DFT results

| compound | space group | functional | result |
|---|---|---|---|
| CoRh₂Te₆ | C2/m | r²SCAN+rVV10 | resistivity times mean free path along worst axis 24.5 ×10⁻¹⁶ Ω m² |
| Sr₂PdSb₂ | C2/m | r²SCAN+rVV10 | elastic constant (C46) -2.6 GPa |